Calculated properties

* substitutional Ge on the Si site 0.6 Å below the Ni-terminated δ-Ni2Si(100) surface, c > a > b cell setting: rev-vdW-DF2 h_Ge above the clean-surface top atomic plane -0.07 Å, Ge displacement from the ideal lattice site 0.53 Å, minimum Ge–Ni interatomic distance 2.32 Å, q_Bader(Ge) 0.15 e, maximum displacement of the host atoms 0.10 Å
* Ge in place of one Mo atom 1.5 Å below the Si-terminated Mo3Si(110) surface, Ge relaxes off the site: rev-vdW-DF2 h_Ge above the clean-surface top atomic plane -0.43 Å, Ge displacement from the ideal lattice site 1.10 Å, minimum Ge–Si interatomic distance 2.42 Å, minimum Ge–Mo interatomic distance 2.58 Å, q_Bader(Ge) -0.31 e, maximum displacement of the host atoms 0.20 Å
* Ge_Ni defect 0.3 Å beneath the Ni/Si-terminated (111) surface of NiSi, c > a > b cell setting: rev-vdW-DF2 h_Ge above the clean-surface top atomic plane 0.42 Å, Ge displacement from the ideal lattice site 0.76 Å, minimum Ge–Si interatomic distance 2.47 Å, minimum Ge–Ni interatomic distance 2.73 Å, q_Bader(Ge) -0.01 e, maximum displacement of the host atoms 0.43 Å
* single Ge-for-Si substitution in the terminating Si plane of NiSi2(111): rev-vdW-DF2 h_Ge above the clean-surface top atomic plane 0.25 Å, Ge displacement from the ideal lattice site 0.25 Å, minimum Ge–Ni interatomic distance 2.45 Å, minimum Ge–Si interatomic distance 2.77 Å, q_Bader(Ge) 0.23 e, maximum displacement of the host atoms 0.03 Å
* Ge in place of one Al atom 4.7 Å below the Al-terminated θ-CuAl2(001) surface: rev-vdW-DF2 (remark: not fully relaxed; run without spin, though it may be magnetic) h_Ge above the clean-surface top atomic plane -4.71 Å, Ge displacement from the ideal lattice site 0.07 Å, minimum Ge–Cu interatomic distance 2.59 Å, minimum Ge–Al interatomic distance 2.63 Å, q_Bader(Ge) -0.56 e, maximum displacement of the host atoms 0.07 Å
* Ge_Nb in NbSi2(10-12) (Si-terminated, site depth 0.7 Å), structural relaxation displaces germanium from the site: rev-vdW-DF2 (remark: a host atom moved far off its site) h_Ge above the clean-surface top atomic plane -0.14 Å, Ge displacement from the ideal lattice site 1.18 Å, minimum Ge–Si interatomic distance 2.63 Å, minimum Ge–Nb interatomic distance 2.74 Å, q_Bader(Ge) 0.03 e, maximum displacement of the host atoms 1.26 Å
* Al-terminated γ-TiAl(110) with one Ti atom replaced by Ge at a depth of 1.3 Å, 4-atom cell indexing: rev-vdW-DF2 h_Ge above the clean-surface top atomic plane -0.97 Å, Ge displacement from the ideal lattice site 0.35 Å, minimum Ge–Ti interatomic distance 2.69 Å, minimum Ge–Al interatomic distance 2.73 Å, q_Bader(Ge) -1.29 e, maximum displacement of the host atoms 0.16 Å
* Ge in place of one Ta atom 0.8 Å below the Si-terminated TaSi2(10-12) surface, Ge relaxes off the site: rev-vdW-DF2 (remark: a host atom moved far off its site) h_Ge above the clean-surface top atomic plane -0.02 Å, Ge displacement from the ideal lattice site 1.36 Å, minimum Ge–Si interatomic distance 2.64 Å, minimum Ge–Ta interatomic distance 2.80 Å, q_Bader(Ge) 0.04 e, maximum displacement of the host atoms 1.31 Å
* one Ge atom filling a monovacancy 1.5 Å beneath the W(100) surface: rev-vdW-DF2 h_Ge above the clean-surface top atomic plane -1.36 Å, Ge displacement from the ideal lattice site 0.31 Å, minimum Ge–W interatomic distance 2.50 Å, q_Bader(Ge) -0.34 e, maximum displacement of the host atoms 0.19 Å
* substitutional Ge at the W site 1.2 Å below the Si-terminated (112) surface of tetragonal WSi2, structural relaxation displaces germanium from the site: rev-vdW-DF2 (remark: a host atom moved far off its site; metastable, as the impurity lies lower away from the site) h_Ge above the clean-surface top atomic plane -0.23 Å, Ge displacement from the ideal lattice site 1.39 Å, minimum Ge–Si interatomic distance 2.48 Å, q_Bader(Ge) 0.00 e, maximum displacement of the host atoms 1.37 Å
* Ge in place of one Si atom in the top plane of the Ru/Si-terminated CsCl-type RuSi(110) surface: rev-vdW-DF2 h_Ge above the clean-surface top atomic plane 0.39 Å, Ge displacement from the ideal lattice site 0.39 Å, minimum Ge–Ru interatomic distance 2.61 Å, minimum Ge–Si interatomic distance 2.94 Å, q_Bader(Ge) 0.20 e, maximum displacement of the host atoms 0.05 Å